DFT results

PtCu3 (space group I4/mmm)
functional: DFT (r2SCAN)
lattice parameter along the a axis: 3.729 angstrom
c: 7.209 angstrom

LaPt3B (space group P4mm), Au_Pt (9-fold site), 8.33% Au-doped
functional: DFT (r2SCAN)
lattice parameter along the a axis: 4.050 angstrom
c: 5.154 angstrom
mean dopant–nearest-neighbour distance: 2.247 angstrom
relative change in volume per atom: 0.789 %

3R-CuInO2, As_O, 1 in every 14 substituted
functional: DFT (r2SCAN)
lattice parameter along the a axis: 3.358 angstrom
c: 17.80 angstrom
mean dopant–nearest-neighbour distance: 2.094 angstrom
relative change in volume per atom: 5.276 %

Cd5Zn5S8Te2 (space group P1), Tl_Cd (site 5 of 5), 1 in every 10 substituted
functional: DFT (r2SCAN)
lattice parameter along the a axis: 4.105 angstrom
cell length b: 8.202 angstrom
c: 14.76 angstrom
⟨dNN⟩ (dopant site, 4-fold coordination): 2.722 angstrom
relative change in volume per atom: 1.227 %

BaMnNiP2 (space group I-4m2)
functional: DFT (r2SCAN)
lattice parameter along the a axis: 3.771 angstrom
c: 12.71 angstrom
density: 5.751 g cm⁻³
average nearest-neighbour interatomic distance: 2.445 angstrom
average distance from Ni to its 4 nearest neighbors: 2.222 angstrom

TaVO5 (space group Pnma), As_O (site 1 of 4), 1 in every 20 substituted
functional: DFT (r2SCAN)
lattice parameter along the a axis: 12.02 angstrom
cell length b: 5.593 angstrom
c: 7.087 angstrom
⟨dNN⟩ (dopant site, 2-fold coordination): 2.465 angstrom
relative change in volume per atom: 3.234 %

Pb3O4 (space group Pbam), Be_Pb (site 2 of 2), 1 in every 12 substituted
functional: DFT (r2SCAN)
remark: doubtful
lattice parameter along the a axis: 6.863 angstrom

SrNa2Se2 (space group P-3m1)
functional: DFT-PBEsol
lattice parameter along the a axis: 4.586 angstrom
c: 7.459 angstrom
density: 3.562 g cm⁻³
average nearest-neighbour interatomic distance: 2.912 angstrom
average distance from Se to its 7 nearest neighbors: 2.999 angstrom

LaPdZnGe2 (space group I-4m2), Ga_Zn, 1 in every 5 substituted
functional: DFT (r2SCAN)
lattice parameter along the a axis: 4.274 angstrom
c: 10.62 angstrom
⟨dNN⟩ (dopant site, 4-fold coordination): 2.577 angstrom
relative change in volume per atom: 0.273 %

InAu2Bi (space group Pmmn), Pb_In, 1 in every 8 substituted
functional: DFT (r2SCAN)
lattice parameter along the a axis: 4.438 angstrom
cell length b: 5.559 angstrom
c: 7.850 angstrom
⟨dNN⟩ (dopant site, 6-fold coordination): 2.955 angstrom
relative change in volume per atom: 0.734 %

Zr2FePd9 (space group P4/mmm)
functional: DFT (r2SCAN)
lattice parameter along the a axis: 3.965 angstrom
c: 11.82 angstrom

Ca2CoSi2O7 (space group P-421m), Y_Ca, 1 in every 8 substituted
functional: DFT (r2SCAN)
lattice parameter along the a axis: 7.839 angstrom
c: 4.977 angstrom
⟨dNN⟩ (dopant site, 8-fold coordination): 2.451 angstrom
relative change in volume per atom: 0.064 %

HfTa2V3C6 (space group P4mm)
functional: DFT (r2SCAN)
lattice parameter along the a axis: 3.095 angstrom
c: 12.99 angstrom

Rb2OsO2F4 (space group C2/m), N_O, 1 in every 8 substituted
functional: hybrid DFT (HSE06)
lattice parameter along the a axis: 10.29 angstrom
cell length b: 6.167 angstrom
c: 4.939 angstrom
mean dopant–nearest-neighbour distance: 1.696 angstrom
relative change in volume per atom: 0.868 %

AgNCO (space group R-3), In_Ag, 16.7% In-doped
functional: hybrid DFT (HSE06)
lattice parameter along the a axis: 16.93 angstrom
c: 5.831 angstrom
⟨dNN⟩ (dopant site, 2-fold coordination): 2.559 angstrom
relative change in volume per atom: 11.92 %

SiO2 (space group P21/c), Ga_Si (site 3 of 4), 1 in every 16 substituted
functional: DFT (r2SCAN)
lattice parameter along the a axis: 8.843 angstrom
cell length b: 8.037 angstrom
c: 8.781 angstrom
⟨dNN⟩ (dopant site, 4-fold coordination): 1.809 angstrom
relative change in volume per atom: 1.276 %